Simulation summary

compound; space group; theory; E_f [eV/atom]
LaCdSb2; P4/nmm; r2SCAN+rVV10; -0.77
RaBe2As2; P-3m1; r²SCAN; -0.56